First-principles data

We ran r2SCAN on NbGa2Al (I-4m2) and found that its real part of the dielectric constant at a wavelength of 633 nm is 21 and its imaginary part of the dielectric function at 633 nm is 27. When BaSbSn2Sr (Imm2) is calculated with r2SCAN+rVV10, the real part of the dielectric constant at a wavelength of 633 nm is 5.1 and the imaginary part of the dielectric function at 633 nm is 13. We ran r2SCAN on Ca3PdSi3 (C2/m) and found that its real part of the dielectric constant at a wavelength of 633 nm is 8.2 and its imaginary part of the dielectric function at 633 nm is 11. We ran r2SCAN on YAu3Ga2 (C2/m) and found that its real part of the dielectric constant at a wavelength of 633 nm is -9.9 and its imaginary part of the dielectric function at 633 nm is 22. When Au5CaGa2Y (P4/mmm) is calculated with r2SCAN, the real part of the dielectric constant at a wavelength of 633 nm is -7.8 and the imaginary part of the dielectric function at 633 nm is 19. We ran r2SCAN on TaMo2B4 (Immm) and found that its real part of the dielectric constant at a wavelength of 633 nm is -16 and its imaginary part of the dielectric function at 633 nm is 23. When Ca4Pt3 (R-3m) is calculated with r2SCAN, the real part of the dielectric constant at a wavelength of 633 nm is -0.13 and the imaginary part of the dielectric function at 633 nm is 18. When AuMg5Pt6 (Immm) is calculated with r2SCAN, the real part of the dielectric constant at a wavelength of 633 nm is -6.0 and the imaginary part of the dielectric function at 633 nm is 18. We ran r2SCAN on FeRhPt6 (P4/mmm) and found that its real part of the dielectric constant at a wavelength of 633 nm is -15 and its imaginary part of the dielectric function at 633 nm is 31. We ran r2SCAN on CuIn3Mg2 (Cmcm) and found that its real part of the dielectric constant at a wavelength of 633 nm is -29 and its imaginary part of the dielectric function at 633 nm is 23. When Mg3Zn7Al2 (R-3m) is calculated with r2SCAN, the real part of the dielectric constant at a wavelength of 633 nm is -27 and the imaginary part of the dielectric function at 633 nm is 29. When InMgY6 (P4/mmm) is calculated with r2SCAN, the real part of the dielectric constant at a wavelength of 633 nm is -6.7 and the imaginary part of the dielectric function at 633 nm is 13. When CuGa4Ni2Y (R-3m) is calculated with r2SCAN, the real part of the dielectric constant at a wavelength of 633 nm is -1.3 and the imaginary part of the dielectric function at 633 nm is 11. We ran r2SCAN on AgAl2Zr (P4/mmm) and found that its real part of the dielectric constant at a wavelength of 633 nm is 4.5 and its imaginary part of the dielectric function at 633 nm is 14. We ran r2SCAN on Y4SnC2S (P-6m2) and found that its real part of the dielectric constant at a wavelength of 633 nm is 3.1 and its imaginary part of the dielectric function at 633 nm is 9.4. When Ge4In2Sr3 (C2/m) is calculated with r2SCAN, the real part of the dielectric constant at a wavelength of 633 nm is 14 and the imaginary part of the dielectric function at 633 nm is 20. We ran r2SCAN on BaGa4Pt2Rh (R-3m) and found that its real part of the dielectric constant at a wavelength of 633 nm is -2.6 and its imaginary part of the dielectric function at 633 nm is 15. We ran r2SCAN on BaNiSi2 (Pmmn) and found that its real part of the dielectric constant at a wavelength of 633 nm is 5.8 and its imaginary part of the dielectric function at 633 nm is 14. When YHfCo4 (F-43m) is calculated with r2SCAN, the real part of the dielectric constant at a wavelength of 633 nm is 0.07 and the imaginary part of the dielectric function at 633 nm is 34. We ran r2SCAN on Ca2Pd12Si7 (P-3) and found that its real part of the dielectric constant at a wavelength of 633 nm is -3.9 and its imaginary part of the dielectric function at 633 nm is 17. We ran r2SCAN on Mg3Cu2Zn (P4/mmm) and found that its real part of the dielectric constant at a wavelength of 633 nm is -33 and its imaginary part of the dielectric function at 633 nm is 15. We ran r2SCAN on Mn3Sn2Ge (P6/mmm) and found that its real part of the dielectric constant at a wavelength of 633 nm is -0.07 and its imaginary part of the dielectric function at 633 nm is 22. When La4Pd3Te8 (P-4m2) is calculated with r2SCAN+rVV10, the real part of the dielectric constant at a wavelength of 633 nm is 11 and the imaginary part of the dielectric function at 633 nm is 12. We ran r2SCAN on CoRh3Sc4 (P4/mmm) and found that its real part of the dielectric constant at a wavelength of 633 nm is -3.5 and its imaginary part of the dielectric function at 633 nm is 12.